{"compound": "amorphous InGaZnO4", "system": "In atom (neighbours O at 2.10, 2.11, 2.13 and 2.33 Å; H at 1.81 Å; nearest metal Ga at 2.91 Å; 1.81 Å from the defect) at interstitial H (charge -1; as H on metal; nearest metals In at 1.8 Å, In at 2.0 Å, Ga at 3.0 Å, Ga at 3.0 Å and In at 3.1 Å)", "method": "LAK ΔSCF on r2SCAN geometries", "remark": "not checked against measurements; a learned potential made the glass; usually not the lowest form at this charge; includes a lasting rearrangement of the glass; without the cell's charged background, about 0.2 eV higher per unit of positive charge", "In 3d core-level binding energy shift relative to the In average in the defect-free film [eV]": 0.16}